1. Bi2Br5Cl, nanosheet: PBEsol (remark: doubtful: the cell and its end members may not have kept one structure) mixing energy relative to isostructural BiBr3 and BiCl3 sheets 0.542 meV per atom